Computed values

[r2SCAN with semicore states] amorphous In-Ga-Zn oxide (In:Ga:Zn = 2:2:1), O atom (bonded to 1 In and 2 Ga at 1.83 to 2.16 Å), defect-free, quenched sample 8 (remark: such values missed their lab check; a learned potential made the glass): quadrupole coupling C_Q of ¹⁷O = 5.39 MHz
[r2SCAN with semicore states] amorphous InGaZnO4 (cooled at 270 K/ps), O atom (bonded to 1 Ga and 2 Zn at 1.80 to 1.97 Å), defect-free, quenched sample 3 (remark: such values missed their lab check; a learned potential made the glass): quadrupole coupling C_Q of ¹⁷O = 4.01 MHz
[DFT (r2SCAN)] amorphous Ga-Zn oxide (Ga:Zn = 1:5), O atom (bonded to 1 Ga and 2 Zn; 3.11 Å from the defect) at interstitial H (charge -1; as a hydroxyl; nearest metals Zn at 2.5 Å, Zn at 2.6 Å, Zn at 2.7 Å, Zn at 3.0 Å and Zn at 3.0 Å) (remark: such values missed their lab check; a learned potential made the glass; it may ionize in a larger cell; metals trap two of the electrons, and in HSE06 such forms are almost never as stable as charge +1): quadrupole coupling C_Q of ¹⁷O = 4.88 MHz, field-gradient asymmetry η = 0.69
[HSE06 on r2SCAN geometries] gallium zinc oxide (amorphous, 5 Ga per 1 Zn), O atom (bonded to 2 Ga and 1 Zn at 1.86 to 1.94 Å), defect-free, melt-quenched sample 2 (remark: such values missed their lab check; a learned potential made the glass): quadrupole coupling C_Q of ¹⁷O = 5.81 MHz
[LAK on r2SCAN geometries] glassy In2O3, O atom (bonded to 4 In; 2.78 Å from the defect) at interstitial H (charge +1; as a hydroxyl; nearest metals In at 2.5 Å, In at 2.6 Å, In at 2.7 Å, In at 2.7 Å and In at 2.7 Å) (remark: such values missed their lab check; a learned potential made the glass): quadrupole coupling C_Q of ¹⁷O = -2.63 MHz
[LAK on r2SCAN geometries] amorphous In-Ga oxide (In:Ga = 3:1), O atom (bonded to 4 In; 3.85 Å from the defect) at an O vacancy (charge +2; the missing O was bonded to 2 In and 2 Ga; nearest metals In at 2.2 Å, Ga at 2.4 Å, In at 2.5 Å, Ga at 2.6 Å and Ga at 3.4 Å) (remark: such values missed their lab check; a learned potential made the glass; includes a lasting rearrangement of the glass): quadrupole coupling C_Q of ¹⁷O = -1.34 MHz
[DFT (r2SCAN)] amorphous 10:1:1 indium-gallium-zinc oxide, O atom (bonded to 4 In at 2.08 to 2.23 Å), defect-free, melt-quenched sample 2 (remark: such values missed their lab check; a learned potential made the glass): quadrupole coupling C_Q of ¹⁷O = 2.66 MHz, field-gradient asymmetry η = 0.72
[HSE06 on r2SCAN geometries] glassy Ga2O3, O atom (bonded to 4 Ga; 2.96 Å from the defect) at an O vacancy holding one H (charge -1; as H on metal; the missing O was bonded to 3 Ga; nearest metals Ga at 1.7 Å, Ga at 1.9 Å, Ga at 2.2 Å, Ga at 2.7 Å and Ga at 3.2 Å) (remark: such values missed their lab check; a learned potential made the glass; metals trap two of the electrons, and in HSE06 such forms are almost never as stable as charge +1; the sign means little, as η is near 1): quadrupole coupling C_Q of ¹⁷O = 2.17 MHz
[LAK on r2SCAN geometries] amorphous In-Ga-Zn oxide (In:Ga:Zn = 5:1:3), O atom (bonded to 1 In, 1 Ga and 1 Zn; 3.90 Å from the defect) at an O vacancy (charge +2; the missing O was bonded to 3 In; nearest metals In at 2.1 Å, In at 2.4 Å, In at 2.5 Å, Ga at 3.1 Å and Zn at 3.5 Å) (remark: such values missed their lab check; a learned potential made the glass): quadrupole coupling C_Q of ¹⁷O = 5.38 MHz
[LAK on r2SCAN geometries] amorphous In-Ga-Zn oxide (In:Ga:Zn = 4:2:3), O atom (bonded to 2 Ga and 1 Zn; 3.86 Å from the defect) at interstitial H (charge -1; as a hydroxyl; nearest metals Zn at 2.4 Å, Ga at 2.5 Å, Zn at 3.0 Å, In at 3.2 Å and Ga at 3.3 Å) (remark: such values missed their lab check; a learned potential made the glass; it may ionize in a larger cell; metals trap two of the electrons, and in HSE06 such forms are almost never as stable as charge +1; includes a lasting rearrangement of the glass): quadrupole coupling C_Q of ¹⁷O = 5.39 MHz
[DFT (r2SCAN)] amorphous 3:2:1 indium-gallium-zinc oxide, O atom (bonded to 3 In; to 4 In without the defect; 3.38 Å from the defect) at an O vacancy holding one H (charge -1; as H on metal; the missing O was bonded to 2 In and 2 Ga; nearest metals In at 2.0 Å, In at 2.3 Å, Ga at 2.3 Å, Ga at 2.3 Å and In at 2.9 Å) (remark: such values missed their lab check; a learned potential made the glass; it may ionize in a larger cell; metals trap two of the electrons, and in HSE06 such forms are almost never as stable as charge +1): quadrupole coupling C_Q of ¹⁷O = 4.08 MHz, field-gradient asymmetry η = 0.34
[LAK on r2SCAN geometries] amorphous 1:3:2 indium-gallium-zinc oxide, O atom (bonded to 1 In, 1 Ga and 1 Zn at 1.86 to 2.12 Å), defect-free, melt-quenched sample 4 (remark: such values missed their lab check; a learned potential made the glass; the sign means little, as η is near 1): quadrupole coupling C_Q of ¹⁷O = 5.44 MHz